Within r²SCAN ΔSCF on r²SCAN+rVV10 geometries, a surface Hf atom (bonded to 5 O and N, and to Cl of the adsorbate; 1.3 Å below the adsorbate-free surface's top heavy atom; one of 2 alike) beside intact adsorbed HfCl4 on aminated monoclinic HfO2(001), with 3.8 bridging NH2 and 3.8 bridging OH per nm² (coverage 0.95 per nm²) (remark: its lab check passed, but had no case like this; the surface is metastable, as it has a lower form; less sure for a transition metal in a compound) is found to have a core-level Hf 4f7/2 binding-energy shift (relative to the substrate's own line) of -0.24 eV, an initial-state part of the Hf 4f7/2 shift (relative to the substrate's own line) of -0.36 eV and a final-state (screening) part of the Hf 4f7/2 shift (relative to the substrate's own line) of 0.12 eV.